NaLiBr2 (Pmc21); DFT (r2SCAN); optical dielectric constant: 2.43; frequency of the lowest-lying optic mode at the zone centre: 30 cm-1; highest Γ-point phonon frequency including LO–TO splitting: 359 cm-1; mean polar phonon frequency: 168 cm-1